Formula & Space group & System & Functional & Lattice parameter c [Å] & Crystallographic density D$_x$ [g/cm³] & Mean nearest-neighbour distance [Å] & Shortest bond length from As to its first coordination sphere [Å] & Longest As bond length in the first coordination shell [Å] & ⟨ε$_⊥$⟩ [%] & experiment \\
\hline
Cu$_3$AsSe$_4$ & I-42m, no. 121 & -1.5% uniaxial strain along [100] & r²SCAN & 11.12 & 5.655 & 2.391 & 2.452 & 2.452 & 0.585 & unstrained Cu3AsSe4 (I-42m): density = 5.61 g/cm³; unstrained Cu3AsSe4 (tetragonal, sphalerite-like, I-42m): a = 5.57, c = 10.957 Å \\